CsCl-type ruthenium monosilicide in Pm-3m (-4.5% uniaxial strain along [001]) was studied in RPBE, where its cell volume per atom equals 12.5 Å^3/atom.
AuSbS<sub>2</sub> in C2/m (at 1 GPa) was studied in PBE, where its cell volume per atom equals 21.5 Å^3/atom.
Within PBE, Li<sub>16</sub>Sb<sub>2</sub>N<sub>8</sub>O in R-3 is found to have a cell volume per atom of 9.9 Å^3/atom.
Within PBE, K2TaNbO6 in R3m (+1.5% biaxial strain in the (0001) plane) is found to have a cell volume per atom of 13.5 Å^3/atom.